First-principles data

Cd3STe2 (space group Imm2), -1% biaxial strain in the (001) plane by r²SCAN → average volume per atom 31 Å³/atom
LuIrAl (space group P-62m), (0001) plane strained biaxially by -1.2% by PET-OMAD-S (machine-learned potential) → average volume per atom 18 Å³/atom
Al₆Si₅ (space group R-3c), +2% [0001] uniaxial strain by LDA → average volume per atom 19 Å³/atom
PbB2O3F2 (space group P31m) by rev-vdW-DF2 → average volume per atom 10 Å³/atom